I4/mmm Ba2ZrO4(110)/P4_2/mnm TiO2(110) heterojunction, fit 2 by r2SCAN+rVV10 with HSE06 band edges → valence offset (film less substrate) 0.196 eV, conduction offset (film less substrate) 1.43 eV